| crystal | case | theory | remark | result |
|---|---|---|---|---|
| aqueous SiF$_3$-OB(OH)$_2$ + H2O reaction with H$_3$PO$_4$ assistance (Si-O cleavage, borosilicate glass cluster model) | 1 M etchant, 3 more waters treated explicitly, associative channel | r2SCAN-D4/SMD//B3LYP-D4 | this method missed its lab check; in ωB97M-V/SMD it lies below a neighboring minimum, so is no barrier from that side | ΔG(separated reactants → TS2) at 25 °C (H transfer) 8.0 kJ mol⁻¹; ΔG(TS3, H transfer) vs. separated reactants at 25 °C 24.2 kJ mol⁻¹ |
| breaking of the Nb-O bond in a cluster model of Nb₂O₅, NbO(OH)₂-ONbO(OH)₂, on reaction with H₃PO₄ in the aqueous phase | 3 additional explicit water molecules, 1 M etchant, pathway in which the metal first binds the incoming group | r2SCAN-D4/SMD//B3LYP-D4 | this method missed its lab check; in ωB97M-V/SMD it lies below a neighboring minimum, so is no barrier from that side; includes the metal's uptake of water; the metal may hold too few waters; forms with a further bridge, which can be much lower, were left out | ΔG(separated reactants → TS2) at 25 °C (H transfer) -20.6 kJ mol⁻¹; Gibbs free energy of the fourth transition state (Nb-O bond cleavage) relative to the separated reactants at 25 °C -13.7 kJ mol⁻¹ |
| wet-etch step in which aqueous HF$_2$⁻ and NH$_4$⁺ together break the Si-O bond of the SiO$_2$ model Si(OH)$_3$-OSi(OH)$_3$ | associative route in 1 M pre-associated etchant with 3 extra explicit solvent waters | ωB97M-V/C-PCM//B3LYP-D4 | this method missed its lab check; in ωB97M-V/SMD it lies below a neighboring minimum, so is no barrier from that side | free energy at 25 °C of the second activated complex (2 hydrogen transfers) relative to the sum of the individual reactant free energies 33.4 kJ mol⁻¹ |
| aqueous B(OH)$_2$-OSi(OH)$_3$ + H2O reaction with H$_2$SO$_4$ assistance (B-O cleavage, borosilicate glass cluster model) | associative route in 1 M pre-associated etchant with 3 extra explicit solvent waters | ωB97M-V/SMD//B3LYP-D4 | this method missed its lab check; in ωB97M-V/SMD it lies below a neighboring minimum, so is no barrier from that side | free energy at 25 °C of the second activated complex (2 hydrogen transfers) relative to the sum of the individual reactant free energies 48.8 kJ mol⁻¹ |
| wet-etch step in which aqueous HF$_2$⁻ and NH$_4$⁺ together break the Ge-O bond of the GeO$_2$ model Ge(OH)$_3$-OGe(OH)$_3$ | associative route in 1 M pre-associated etchant with 3 extra explicit solvent waters | r2SCAN-D4/SMD//B3LYP-D4 | this method missed its lab check; in ωB97M-V/SMD it lies below a neighboring minimum, so is no barrier from that side | ΔG(separated reactants → TS2) at 25 °C (H transfer) -8.9 kJ mol⁻¹ |
| cleavage of the Si–N bond of the silicon nitride cluster model Si(NHSiH$_3$)(NH$_2$)$_2$-NH$_2$ by H$_3$PO$_4$ in aqueous solution | 1 M etchant, 3 more waters treated explicitly, associative channel | LC-ωPBE-D3(BJ)/SMD//B3LYP-D4 | this method missed its lab check; in ωB97M-V/SMD it lies below a neighboring minimum, so is no barrier from that side | free energy at 25 °C of the second activated complex (2 hydrogen transfers) relative to the sum of the individual reactant free energies -28.0 kJ mol⁻¹ |
| GeH$_2$(OH)–SGeH$_3$ + H2O (aqueous Ge–S cleavage, GeS$_2$ cluster model) | associative pathway in pure water, 3 extra explicit H2O | ωB97M-V/SMD//B3LYP-D4 | this method missed its lab check; no saddle was found, so a constrained structure stands in for it | Gibbs energy at 25 °C of the second transition state, where the germanium–sulfur bond breaks, referenced to infinitely separated reactants 95.1 kJ mol⁻¹ |
| the aqueous cleavage of the Ge-O bond of Ge(OH)2F-OSiH3 (a cluster model of SiGe's oxide) by HCl | 3 further explicit waters, etchant at 1 mol/L, its parts already together, associative path | ωB97M-V/C-PCM//B3LYP-D4 | this method missed its lab check; in ωB97M-V/SMD it lies below a neighboring minimum, so is no barrier from that side | ΔG(separated reactants → TS2) at 25 °C (H transfer) 12.2 kJ mol⁻¹ |
| Si(OH)$_3$–OSiF$_3$ + H2O (aqueous Si–O cleavage, SiO$_2$ cluster model) | associative pathway in pure water, 3 extra explicit H2O | ωB97M-V/SMD//B3LYP-D4 | this method missed its lab check; in ωB97M-V/SMD it lies below a neighboring minimum, so is no barrier from that side | ΔG(separated reactants → TS2) at 25 °C (H transfer) 46.5 kJ mol⁻¹ |
| the aqueous cleavage of the Si-O bond of SiF3-OSi(OH)3 (a cluster model of SiO2) by HO2⁻ (keeping its O-O bond) | 3 further explicit waters, etchant at 1 mol/L, associative path | PBE0-D3(BJ)/SMD//B3LYP-D4 | this method missed its lab check; in ωB97M-V/SMD it lies below a neighboring minimum, so is no barrier from that side | ΔG(separated reactants → TS2) at 25 °C (H transfer) -24.8 kJ mol⁻¹ |
| aqueous-phase water attack that cleaves the Si-O bond of a low-k carbon-doped oxide model (the Si(OSiH$_3$)$_2$(CH$_3$)-OSiH$_3$ cluster) | associative pathway in pure water, 3 extra explicit H2O | ωB97M-V/C-PCM//B3LYP-D4 | this method missed its lab check; in ωB97M-V/SMD it lies below a neighboring minimum, so is no barrier from that side | ΔG(separated reactants → TS2) at 25 °C (H transfer) 114.8 kJ mol⁻¹ |
| hydrolytic cleavage of the silicon–oxygen bond of the SiO$_2$ model compound Si(OSiH$_3$)$_2$(OH)-OSiH$_3$ facilitated by aqueous H$_2$SO$_4$ | associative route in 1 M pre-associated etchant with 3 extra explicit solvent waters | PBE0-D3(BJ)/SMD//B3LYP-D4 | this method missed its lab check; in ωB97M-V/SMD it lies below a neighboring minimum, so is no barrier from that side | ΔG(separated reactants → TS2) at 25 °C (H transfer) 67.8 kJ mol⁻¹ |